{"formula": "Zn2MgTe3(110)", "sg": "No. 20", "case": "17.7 Å film", "xc": "GGA-PBEsol", "surface energy σ [J/m²]": 0.43}
{"formula": "InSrP(100)", "sg": "No. 129", "case": "6.4 Å film", "xc": "HSE", "remark": "doubtful: it includes the strain energy of another functional's geometry", "surface energy σ [J/m²]": 0.78}
{"formula": "TlCuBiCl6", "sg": "C2", "case": "(100) surface, 13.8 Å film", "xc": "GAM", "remark": "doubtful: it includes the strain energy of another functional's geometry", "surface energy σ [J/m²]": 0.17}
{"formula": "Cd3Mg2STe4(100)", "sg": "No. 44", "case": "4.5 Å film", "xc": "SevenNet-0 (machine-learned potential)", "surface energy σ [J/m²]": 0.18}
{"formula": "Ni2Fe(10-10)", "sg": "No. 189", "case": "5.9 Å film", "xc": "EAM (force field)", "surface energy σ [J/m²]": 1.51}
{"formula": "PtV3N(110)", "sg": "No. 12", "case": "10.6 Å film", "xc": "vdW-DF-C09", "remark": "doubtful: it includes the strain energy of another functional's geometry", "surface energy σ [J/m²]": 3.31}
{"formula": "BiWSc2O8(010)", "sg": "No. 65", "case": "6.9 Å film", "xc": "HSE", "remark": "doubtful: it includes the strain energy of another functional's geometry", "surface energy σ [J/m²]": 0.45}
{"formula": "GaAgSr2(110)", "sg": "No. 123", "case": "5.4 Å film", "xc": "AM05", "remark": "doubtful: it includes the strain energy of another functional's geometry", "surface energy σ [J/m²]": 0.59}
{"formula": "InAgS2(100)", "sg": "No. 33", "case": "7.0 Å film", "xc": "GGA-PBEsol", "surface energy σ [J/m²]": 0.37}
{"formula": "B2 FeSi(110)", "case": "9.7 Å film", "xc": "rMS-RPBEl", "remark": "doubtful: it includes the strain energy of another functional's geometry", "surface energy σ [J/m²]": 1.99}
{"formula": "Zr2N2O(101)", "sg": "No. 139", "case": "3.8 Å film", "xc": "GAM", "remark": "doubtful: it includes the strain energy of another functional's geometry", "surface energy σ [J/m²]": 0.76}
{"formula": "MnSc2Ge2(100)", "sg": "No. 127", "case": "6.5 Å film", "xc": "r2SCAN+rVV10", "remark": "not the ground state; doubtful: it includes the strain energy of another functional's geometry", "surface energy σ [J/m²]": 1.83}
{"formula": "Ti4InC2P", "sg": "P-6m2", "case": "(11-20) surface, 7.8 Å film", "xc": "PET-OMat-S (machine-learned potential)", "surface energy σ [J/m²]": 2.12}
{"formula": "LaO2(010)", "sg": "No. 38", "case": "7.4 Å film", "xc": "HISS", "remark": "doubtful: it includes the strain energy of another functional's geometry", "surface energy σ [J/m²]": 1.22}
{"formula": "Ni3La2Ge(11-20)", "sg": "No. 187", "case": "6.1 Å film", "xc": "HSE", "remark": "doubtful: it includes the strain energy of another functional's geometry", "surface energy σ [J/m²]": 1.34}
{"formula": "AgLaSrSe3(100)", "sg": "No. 11", "case": "22.9 Å film", "xc": "HSE", "surface energy σ [J/m²]": 0.68}
{"formula": "SnAuSb(001)", "sg": "No. 198", "case": "10.0 Å film", "xc": "WC", "remark": "doubtful: it includes the strain energy of another functional's geometry", "surface energy σ [J/m²]": 0.59}
{"formula": "Sr6Pt2Pd", "sg": "P-31m", "case": "(10-11) surface, 14.1 Å film", "xc": "HSE", "remark": "doubtful: it includes the strain energy of another functional's geometry", "surface energy σ [J/m²]": 0.50}
{"formula": "Ba2SeH2(10-11)", "sg": "No. 164", "case": "6.9 Å film", "xc": "HSE", "surface energy σ [J/m²]": 0.67}
{"formula": "Ru5Nb2Ti3(110)", "sg": "No. 10", "case": "5.6 Å film", "xc": "r²SCAN", "surface energy σ [J/m²]": 2.75}
{"formula": "CaIn2Ir4Ge4", "sg": "I-42m", "case": "(100) surface, 10.3 Å film", "xc": "r2SCAN+D3(BJ)", "surface energy σ [J/m²]": 2.25}
{"formula": "Nb2C", "sg": "Pnma", "case": "(010) surface, 6.1 Å film", "xc": "r2SCAN+SOC", "remark": "doubtful: it includes the strain energy of another functional's geometry", "surface energy σ [J/m²]": 3.24}
{"formula": "Hf3Se(110)", "sg": "No. 82", "case": "15.3 Å film", "xc": "HSE", "remark": "doubtful: it includes the strain energy of another functional's geometry", "surface energy σ [J/m²]": 1.67}
{"formula": "HfAu2Zn", "sg": "Fm-3m", "case": "(110) surface, 4.6 Å film", "xc": "GGA-PBEsol", "surface energy σ [J/m²]": 1.32}